DFT results

| formula | symmetry | functional | crystal density [g/cm³] | energy relative to competing phases [meV atom⁻¹] |
|---|---|---|---|---|
| CuCoMnF6 | P42nm | r²SCAN+U | 4.51 | 19 |